Relaxed structures from a DFT study of NiCl2 adsorbed on Si-terminated NiSi2(111) precovered with 5.2 CH3 per nm²

They can include metastable forms and reference structures, such as a clean host or a free molecule. Learned potentials proposed many of the starting structures, and made any amorphous part.

A slab (C6Cl2H18Ni37Si72), relaxed in rev-vdW-DF2 with the first 54 atoms held:
135
Lattice="11.5344 0 0 -5.7672 9.9891 0 0 0 27.5" pbc="T T F"
Si 0 2.22 6
Si 3.845 2.22 6
Si 7.69 2.22 6
Si -1.922 5.55 6
Si 1.922 5.55 6
Si 5.767 5.55 6
Si -3.845 8.879 6
Si 0 8.879 6
Si 3.845 8.879 6
Ni 1.922 1.11 6.785
Ni 5.767 1.11 6.785
Ni 9.612 1.11 6.785
Ni 0 4.44 6.785
Ni 3.845 4.44 6.785
Ni 7.69 4.44 6.785
Ni -1.922 7.769 6.785
Ni 1.922 7.769 6.785
Ni 5.767 7.769 6.785
Si 0 0 7.57
Si 3.845 0 7.57
Si 7.69 0 7.57
Si -1.922 3.33 7.57
Si 1.922 3.33 7.57
Si 5.767 3.33 7.57
Si -3.845 6.659 7.57
Si 0 6.659 7.57
Si 3.845 6.659 7.57
Si 1.922 1.11 9.139
Si 5.767 1.11 9.139
Si 9.612 1.11 9.139
Si 0 4.44 9.139
Si 3.845 4.44 9.139
Si 7.69 4.44 9.139
Si -1.922 7.769 9.139
Si 1.922 7.769 9.139
Si 5.767 7.769 9.139
Ni 0 0 9.924
Ni 3.845 0 9.924
Ni 7.69 0 9.924
Ni -1.922 3.33 9.924
Ni 1.922 3.33 9.924
Ni 5.767 3.33 9.924
Ni -3.845 6.659 9.924
Ni 0 6.659 9.924
Ni 3.845 6.659 9.924
Si 0 2.22 10.709
Si 3.845 2.22 10.709
Si 7.69 2.22 10.709
Si -1.922 5.55 10.709
Si 1.922 5.55 10.709
Si 5.767 5.55 10.709
Si -3.845 8.879 10.709
Si 0 8.879 10.709
Si 3.845 8.879 10.709
Si -1.891 3.315 12.297
Si 1.949 3.306 12.281
Si 5.8 3.31 12.289
Si 0.032 6.641 12.296
Si 3.879 6.649 12.281
Si -3.808 6.657 12.301
Si -5.74 9.974 12.296
Si -1.902 9.958 12.301
Si 1.95 9.967 12.297
Ni 0.031 2.204 13.034
Ni 3.87 2.192 13.01
Ni 7.726 2.197 13.036
Ni 1.964 5.526 13.013
Ni 5.803 5.542 13.01
Ni 3.875 8.861 13.034
Ni -1.886 5.531 13.056
Ni -3.835 8.873 13.085
Ni 0.033 8.856 13.056
Si 5.791 1.095 13.799
Si 9.651 1.088 13.802
Si 0.043 4.425 13.82
Si 3.893 4.412 13.793
Si 7.714 4.425 13.795
Si 1.957 7.741 13.82
Si -1.897 7.754 13.811
Si 1.952 1.108 13.851
Si 5.784 7.745 13.852
Si 3.902 2.15 15.436
Si 2.019 5.497 15.415
Si 5.858 5.533 15.435
Si 0.047 2.204 15.501
Si 7.759 2.175 15.506
Si -1.843 5.524 15.546
Si 0.059 8.819 15.547
Si 3.885 8.851 15.502
Si -3.828 8.87 15.578
Ni 5.832 1.065 16.041
Ni 9.672 1.079 16.044
Ni 3.982 4.361 16.029
Ni 7.76 4.398 16.036
Ni 1.971 1.135 16.119
Ni 0.105 4.42 16.076
Ni 1.995 7.694 16.077
Ni 5.771 7.713 16.12
Ni -1.899 7.752 16.053
Si -1.849 3.302 16.932
Si 5.854 3.279 16.905
Si -3.804 6.608 16.946
Si 1.983 9.947 16.938
Si -1.866 9.974 16.947
Si 2.038 3.393 16.991
Si 3.848 6.528 16.991
Si 0.056 6.631 16.954
Si -5.729 9.966 16.962
Ni 3.373 4.712 18.331
C 3.852 0.055 18.842
C -1.779 3.319 18.828
C 7.664 6.548 18.844
C -0.018 6.708 18.843
C 2.009 9.935 18.838
C -5.732 9.945 18.862
Cl 5.937 3.236 19.037
H 8.214 0.88 19.217
H 4.054 1.083 19.176
H -1.025 2.602 19.182
H -1.485 4.316 19.183
H -3.2 5.767 19.228
H 6.64 6.306 19.166
H -1.041 6.533 19.203
H 0.309 7.7 19.185
H -5.076 9.145 19.23
H 2.596 9.079 19.204
H 4.788 9.75 19.238
H -2.911 9.751 19.203
H 0.987 9.86 19.232
H 0.394 0.917 19.261
H 8.774 3.064 19.255
H 0.667 5.963 19.276
H -3.572 7.513 19.277
H -1.171 9.367 19.285
Cl 2.847 5.008 20.337

A slab (C6Cl2H18Ni37Si72), relaxed in rev-vdW-DF2 with the first 54 atoms held:
135
Lattice="11.5344 0 0 -5.7672 9.9891 0 0 0 27.5" pbc="T T F"
Si 0 2.22 6
Si 3.845 2.22 6
Si 7.69 2.22 6
Si -1.922 5.55 6
Si 1.922 5.55 6
Si 5.767 5.55 6
Si -3.845 8.879 6
Si 0 8.879 6
Si 3.845 8.879 6
Ni 1.922 1.11 6.785
Ni 5.767 1.11 6.785
Ni 9.612 1.11 6.785
Ni 0 4.44 6.785
Ni 3.845 4.44 6.785
Ni 7.69 4.44 6.785
Ni -1.922 7.769 6.785
Ni 1.922 7.769 6.785
Ni 5.767 7.769 6.785
Si 0 0 7.57
Si 3.845 0 7.57
Si 7.69 0 7.57
Si -1.922 3.33 7.57
Si 1.922 3.33 7.57
Si 5.767 3.33 7.57
Si -3.845 6.659 7.57
Si 0 6.659 7.57
Si 3.845 6.659 7.57
Si 1.922 1.11 9.139
Si 5.767 1.11 9.139
Si 9.612 1.11 9.139
Si 0 4.44 9.139
Si 3.845 4.44 9.139
Si 7.69 4.44 9.139
Si -1.922 7.769 9.139
Si 1.922 7.769 9.139
Si 5.767 7.769 9.139
Ni 0 0 9.924
Ni 3.845 0 9.924
Ni 7.69 0 9.924
Ni -1.922 3.33 9.924
Ni 1.922 3.33 9.924
Ni 5.767 3.33 9.924
Ni -3.845 6.659 9.924
Ni 0 6.659 9.924
Ni 3.845 6.659 9.924
Si 0 2.22 10.709
Si 3.845 2.22 10.709
Si 7.69 2.22 10.709
Si -1.922 5.55 10.709
Si 1.922 5.55 10.709
Si 5.767 5.55 10.709
Si -3.845 8.879 10.709
Si 0 8.879 10.709
Si 3.845 8.879 10.709
Si -1.895 3.314 12.296
Si 1.943 3.299 12.301
Si 5.795 3.308 12.297
Si -3.813 6.645 12.297
Si 0.026 6.636 12.281
Si 3.878 6.64 12.289
Si -5.73 9.987 12.301
Si -1.891 9.97 12.296
Si 1.956 9.979 12.281
Ni 7.719 2.202 13.034
Ni -1.892 5.534 13.034
Ni 1.947 5.522 13.01
Ni 5.804 5.527 13.036
Ni 0.041 8.856 13.013
Ni 3.881 8.872 13.01
Ni 0.01 2.214 13.085
Ni 3.878 2.197 13.056
Ni -3.809 8.861 13.056
Si 1.947 1.095 13.811
Si 5.802 1.082 13.82
Si 3.868 4.424 13.799
Si 7.728 4.417 13.802
Si 1.97 7.742 13.793
Si -1.879 7.754 13.82
Si 5.792 7.755 13.795
Si 9.629 1.086 13.852
Si 0.029 4.437 13.851
Si 1.98 5.48 15.436
Si 0.096 8.827 15.415
Si 3.935 8.863 15.435
Si 3.904 2.16 15.547
Si 7.73 2.191 15.502
Si -1.876 5.534 15.501
Si 5.837 5.504 15.505
Si -3.765 8.855 15.546
Si 0.018 2.211 15.578
Ni 3.909 4.395 16.041
Ni 7.749 4.408 16.044
Ni 2.06 7.691 16.029
Ni 5.838 7.728 16.035
Ni 5.84 1.036 16.076
Ni 1.946 1.093 16.052
Ni 9.617 1.054 16.119
Ni 0.049 4.466 16.118
Ni -1.818 7.749 16.076
Si 1.979 3.315 16.947
Si 5.828 3.287 16.937
Si -3.771 6.632 16.932
Si 3.932 6.609 16.904
Si -5.726 9.938 16.946
Si -1.884 3.307 16.962
Si 0.116 6.723 16.992
Si 1.926 9.859 16.99
Si -1.866 9.96 16.953
Ni 1.451 8.046 18.331
C 3.827 0.047 18.842
C 5.854 3.276 18.838
C 1.929 3.385 18.842
C -3.706 6.647 18.828
C 5.741 9.876 18.843
C -1.886 3.287 18.861
Cl 4.017 6.565 19.037
H 4.152 1.039 19.185
H 6.441 2.42 19.204
H -1.229 2.487 19.23
H 0.934 3.092 19.202
H 8.634 3.09 19.238
H 4.831 3.199 19.232
H 6.29 4.21 19.217
H 2.131 4.414 19.175
H -2.958 5.924 19.182
H -3.405 7.642 19.185
H -5.12 9.097 19.226
H 4.718 9.631 19.165
H -2.963 9.86 19.202
H 0.269 0.853 19.277
H 2.674 2.71 19.285
H -1.529 4.248 19.26
H 6.845 6.397 19.251
H -1.255 9.292 19.275
Cl 0.935 8.356 20.336

A slab (C6Cl2H18Ni37Si72), relaxed in rev-vdW-DF2 with the first 54 atoms held:
135
Lattice="11.5344 0 0 -5.7672 9.9891 0 0 0 27.5" pbc="T T F"
Si 0 2.22 6
Si 3.845 2.22 6
Si 7.69 2.22 6
Si -1.922 5.55 6
Si 1.922 5.55 6
Si 5.767 5.55 6
Si -3.845 8.879 6
Si 0 8.879 6
Si 3.845 8.879 6
Ni 1.922 1.11 6.785
Ni 5.767 1.11 6.785
Ni 9.612 1.11 6.785
Ni 0 4.44 6.785
Ni 3.845 4.44 6.785
Ni 7.69 4.44 6.785
Ni -1.922 7.769 6.785
Ni 1.922 7.769 6.785
Ni 5.767 7.769 6.785
Si 0 0 7.57
Si 3.845 0 7.57
Si 7.69 0 7.57
Si -1.922 3.33 7.57
Si 1.922 3.33 7.57
Si 5.767 3.33 7.57
Si -3.845 6.659 7.57
Si 0 6.659 7.57
Si 3.845 6.659 7.57
Si 1.922 1.11 9.139
Si 5.767 1.11 9.139
Si 9.612 1.11 9.139
Si 0 4.44 9.139
Si 3.845 4.44 9.139
Si 7.69 4.44 9.139
Si -1.922 7.769 9.139
Si 1.922 7.769 9.139
Si 5.767 7.769 9.139
Ni 0 0 9.924
Ni 3.845 0 9.924
Ni 7.69 0 9.924
Ni -1.922 3.33 9.924
Ni 1.922 3.33 9.924
Ni 5.767 3.33 9.924
Ni -3.845 6.659 9.924
Ni 0 6.659 9.924
Ni 3.845 6.659 9.924
Si 0 2.22 10.709
Si 3.845 2.22 10.709
Si 7.69 2.22 10.709
Si -1.922 5.55 10.709
Si 1.922 5.55 10.709
Si 5.767 5.55 10.709
Si -3.845 8.879 10.709
Si 0 8.879 10.709
Si 3.845 8.879 10.709
Si -1.896 3.315 12.306
Si 1.947 3.306 12.285
Si 5.794 3.309 12.29
Si 0.024 6.644 12.289
Si 3.877 6.647 12.289
Si -3.812 6.653 12.302
Si -5.737 9.973 12.298
Si -1.899 9.962 12.285
Si 1.949 9.971 12.296
Ni 0.03 2.199 13.043
Ni 3.869 2.191 13.015
Ni 1.952 5.534 12.997
Ni 5.796 5.537 13.024
Ni 0.034 8.859 13.038
Ni 3.874 8.862 13.035
Ni 7.711 2.199 13.056
Ni -1.89 5.535 13.063
Ni -3.824 8.873 13.063
Si 5.786 1.087 13.823
Si 9.645 1.089 13.803
Si 0.047 4.427 13.818
Si 3.872 4.412 13.808
Si 7.712 4.429 13.801
Si 1.949 7.739 13.815
Si -1.892 7.76 13.832
Si 5.796 7.751 13.843
Si 1.956 1.102 13.87
Si 3.914 2.161 15.427
Si 2.001 5.503 15.439
Si 0.051 2.178 15.515
Si 7.739 2.19 15.537
Si 5.85 5.524 15.48
Si 0.073 8.823 15.488
Si -3.812 8.863 15.521
Si 3.896 8.86 15.505
Si -1.835 5.529 15.553
Ni 9.662 1.077 16.046
Ni 3.954 4.367 16.032
Ni 7.764 4.419 16.046
Ni 5.821 1.057 16.079
Ni 0.098 4.394 16.068
Ni 2.007 7.708 16.063
Ni 5.788 7.726 16.104
Ni -1.872 7.761 16.085
Ni 1.992 1.118 16.152
Si -1.85 3.301 16.933
Si 5.833 3.293 16.948
Si -3.794 6.635 16.946
Si 1.98 9.933 16.934
Si -1.857 9.973 16.928
Si 0.079 6.619 16.951
Si 3.887 6.617 17.037
Si -5.722 9.964 16.968
Si 1.992 3.332 17.052
Ni 3.21 4.841 18.232
C 5.932 3.213 18.842
C -1.815 3.288 18.837
C 0.017 6.642 18.846
C -3.808 6.691 18.843
C 1.931 9.86 18.831
C 0.033 0.021 18.861
H 6.872 2.732 19.148
H -0.042 1.059 19.214
H 9.369 2.32 19.219
H 5.088 2.623 19.229
H -0.788 3.451 19.193
H 9.069 4.075 19.244
H -0.748 5.941 19.208
H 6.748 6.371 19.231
H -3.625 7.726 19.166
H -0.234 7.653 19.199
H 2.623 9.089 19.2
H -4.791 9.59 19.24
H 0.911 9.603 19.15
H 7.963 0.839 19.278
H 5.89 4.221 19.28
H -3.017 6.058 19.267
H 0.992 6.343 19.258
H 4.963 9.418 19.259
Cl 1.964 3.315 19.411
Cl 3.889 6.624 19.473

A slab (C6Cl2H18Ni37Si72), relaxed in rev-vdW-DF2 with the first 54 atoms held:
135
Lattice="11.5344 0 0 -5.7672 9.9891 0 0 0 27.5" pbc="T T F"
Si 0 2.22 6
Si 3.845 2.22 6
Si 7.69 2.22 6
Si -1.922 5.55 6
Si 1.922 5.55 6
Si 5.767 5.55 6
Si -3.845 8.879 6
Si 0 8.879 6
Si 3.845 8.879 6
Ni 1.922 1.11 6.785
Ni 5.767 1.11 6.785
Ni 9.612 1.11 6.785
Ni 0 4.44 6.785
Ni 3.845 4.44 6.785
Ni 7.69 4.44 6.785
Ni -1.922 7.769 6.785
Ni 1.922 7.769 6.785
Ni 5.767 7.769 6.785
Si 0 0 7.57
Si 3.845 0 7.57
Si 7.69 0 7.57
Si -1.922 3.33 7.57
Si 1.922 3.33 7.57
Si 5.767 3.33 7.57
Si -3.845 6.659 7.57
Si 0 6.659 7.57
Si 3.845 6.659 7.57
Si 1.922 1.11 9.139
Si 5.767 1.11 9.139
Si 9.612 1.11 9.139
Si 0 4.44 9.139
Si 3.845 4.44 9.139
Si 7.69 4.44 9.139
Si -1.922 7.769 9.139
Si 1.922 7.769 9.139
Si 5.767 7.769 9.139
Ni 0 0 9.924
Ni 3.845 0 9.924
Ni 7.69 0 9.924
Ni -1.922 3.33 9.924
Ni 1.922 3.33 9.924
Ni 5.767 3.33 9.924
Ni -3.845 6.659 9.924
Ni 0 6.659 9.924
Ni 3.845 6.659 9.924
Si 0 2.22 10.709
Si 3.845 2.22 10.709
Si 7.69 2.22 10.709
Si -1.922 5.55 10.709
Si 1.922 5.55 10.709
Si 5.767 5.55 10.709
Si -3.845 8.879 10.709
Si 0 8.879 10.709
Si 3.845 8.879 10.709
Si -1.899 3.316 12.287
Si 1.953 3.315 12.276
Si 5.79 3.318 12.3
Si -3.82 6.641 12.306
Si 0.026 6.639 12.297
Si 3.876 6.633 12.301
Si -5.739 9.97 12.285
Si -1.899 9.974 12.295
Si 1.945 9.97 12.294
Ni 0.035 2.206 12.995
Ni 3.866 2.2 13.038
Ni 7.715 2.2 13.025
Ni -1.892 5.528 13.038
Ni 1.946 5.527 13.042
Ni -3.818 8.867 13.039
Ni 3.871 8.858 13.025
Ni 5.801 5.531 13.079
Ni 0.028 8.862 13.051
Si 1.936 1.098 13.838
Si 5.792 1.102 13.801
Si 9.65 1.097 13.812
Si 0.025 4.404 13.836
Si 3.868 4.417 13.834
Si 7.726 4.411 13.843
Si -1.905 7.746 13.801
Si 1.957 7.745 13.796
Si 5.793 7.76 13.836
Si 0.024 2.17 15.406
Si 3.868 2.184 15.489
Si 7.701 2.184 15.477
Si -1.873 5.519 15.504
Si 1.949 5.497 15.493
Si -3.786 8.841 15.501
Si 0.04 8.847 15.536
Si 3.869 8.817 15.478
Si 5.823 5.518 15.571
Ni 9.608 1.047 16.037
Ni 5.789 1.079 16.043
Ni -1.876 7.729 16.044
Ni 1.953 7.716 16.04
Ni 1.934 1.069 16.106
Ni 0.021 4.37 16.102
Ni 3.875 4.399 16.091
Ni 7.767 4.382 16.103
Ni 5.81 7.774 16.095
Si 1.935 3.277 16.927
Si 0.032 6.604 16.932
Si 3.876 6.63 16.942
Si 1.951 9.95 16.935
Si -1.895 9.953 16.937
Si -1.87 3.287 17.047
Si 5.809 3.286 16.952
Si -3.796 6.63 16.962
Si -5.732 9.97 17.035
Ni 10.441 1.528 18.218
C 0.035 6.514 18.828
C 3.86 6.652 18.841
C 1.875 9.909 18.833
C -1.947 9.963 18.835
C 5.81 3.309 18.851
C -3.807 6.653 18.86
H 4.173 0.945 19.21
H 7.848 0.921 19.24
H 6.556 2.606 19.247
H 4.813 3.047 19.236
H 6.075 4.313 19.212
H 0.759 5.752 19.153
H 4.525 5.868 19.227
H -0.955 6.208 19.192
H 2.846 6.453 19.214
H 6.702 6.516 19.23
H -3.442 7.62 19.232
H 4.206 7.626 19.217
H 2.63 9.218 19.234
H 0.877 9.591 19.168
H -2.983 9.823 19.175
H -3.175 5.844 19.254
H 0.303 7.482 19.276
H -1.318 9.166 19.256
Cl -1.851 3.328 19.421
Cl -5.709 9.944 19.417

A slab (C6Cl2H18Ni37Si72), relaxed in rev-vdW-DF2 with the first 54 atoms held:
135
Lattice="11.5344 0 0 -5.7672 9.9891 0 0 0 27.5" pbc="T T F"
Si 0 2.22 6
Si 3.845 2.22 6
Si 7.69 2.22 6
Si -1.922 5.55 6
Si 1.922 5.55 6
Si 5.767 5.55 6
Si -3.845 8.879 6
Si 0 8.879 6
Si 3.845 8.879 6
Ni 1.922 1.11 6.785
Ni 5.767 1.11 6.785
Ni 9.612 1.11 6.785
Ni 0 4.44 6.785
Ni 3.845 4.44 6.785
Ni 7.69 4.44 6.785
Ni -1.922 7.769 6.785
Ni 1.922 7.769 6.785
Ni 5.767 7.769 6.785
Si 0 0 7.57
Si 3.845 0 7.57
Si 7.69 0 7.57
Si -1.922 3.33 7.57
Si 1.922 3.33 7.57
Si 5.767 3.33 7.57
Si -3.845 6.659 7.57
Si 0 6.659 7.57
Si 3.845 6.659 7.57
Si 1.922 1.11 9.139
Si 5.767 1.11 9.139
Si 9.612 1.11 9.139
Si 0 4.44 9.139
Si 3.845 4.44 9.139
Si 7.69 4.44 9.139
Si -1.922 7.769 9.139
Si 1.922 7.769 9.139
Si 5.767 7.769 9.139
Ni 0 0 9.924
Ni 3.845 0 9.924
Ni 7.69 0 9.924
Ni -1.922 3.33 9.924
Ni 1.922 3.33 9.924
Ni 5.767 3.33 9.924
Ni -3.845 6.659 9.924
Ni 0 6.659 9.924
Ni 3.845 6.659 9.924
Si 0 2.22 10.709
Si 3.845 2.22 10.709
Si 7.69 2.22 10.709
Si -1.922 5.55 10.709
Si 1.922 5.55 10.709
Si 5.767 5.55 10.709
Si -3.845 8.879 10.709
Si 0 8.879 10.709
Si 3.845 8.879 10.709
Si -1.89 3.317 12.297
Si 1.949 3.305 12.281
Si 5.8 3.311 12.289
Si 0.032 6.641 12.296
Si 3.879 6.648 12.281
Si -3.808 6.657 12.301
Si -5.74 9.973 12.296
Si -1.902 9.958 12.301
Si 1.95 9.969 12.297
Ni 0.03 2.203 13.034
Ni 3.869 2.192 13.01
Ni 7.728 2.2 13.036
Ni 1.963 5.525 13.013
Ni 5.803 5.542 13.01
Ni 3.874 8.86 13.034
Ni -1.886 5.532 13.056
Ni -3.835 8.873 13.085
Ni 0.034 8.857 13.056
Si 5.792 1.096 13.795
Si 9.651 1.087 13.802
Si 0.042 4.423 13.82
Si 3.892 4.412 13.793
Si 7.715 4.427 13.799
Si 1.957 7.74 13.819
Si -1.897 7.755 13.811
Si 1.952 1.108 13.852
Si 5.784 7.745 13.851
Si 3.904 2.149 15.435
Si 2.016 5.492 15.415
Si 5.856 5.534 15.436
Si 0.045 2.199 15.502
Si 7.764 2.182 15.506
Si -1.841 5.528 15.547
Si 0.062 8.822 15.546
Si 3.882 8.847 15.5
Si -3.828 8.869 15.578
Ni 5.839 1.069 16.035
Ni 9.669 1.074 16.044
Ni 3.982 4.359 16.029
Ni 7.761 4.406 16.041
Ni 1.973 1.134 16.12
Ni 0.101 4.414 16.076
Ni 1.993 7.689 16.075
Ni 5.77 7.714 16.118
Ni -1.895 7.757 16.052
Si -1.855 3.299 16.937
Si 5.855 3.279 16.905
Si -3.803 6.617 16.947
Si 1.983 9.939 16.932
Si -1.857 9.979 16.946
Si 2.036 3.392 16.991
Si 3.848 6.527 16.992
Si 0.054 6.625 16.953
Si -5.727 9.967 16.962
Ni 3.368 4.712 18.331
C 3.93 0.079 18.843
C -1.832 3.28 18.838
C 7.649 6.624 18.842
C -0.048 6.654 18.843
C 2.001 9.871 18.828
C -5.711 9.977 18.862
Cl 5.936 3.228 19.037
H -0.281 0.964 19.239
H 3.633 1.089 19.165
H 9.103 2.441 19.217
H -0.798 3.189 19.203
H -2.267 4.208 19.233
H -0.724 5.859 19.189
H 6.857 5.938 19.176
H -4.124 7.633 19.204
H -0.432 7.619 19.2
H 1.289 9.113 19.182
H 3.001 9.582 19.182
H -4.69 9.808 19.229
H -0.827 9.871 19.226
H 7.493 0.857 19.254
H -2.928 6.313 19.283
H 0.944 6.458 19.275
H 5.17 9.187 19.259
H -2.528 9.331 19.277
Cl 2.845 5.009 20.336
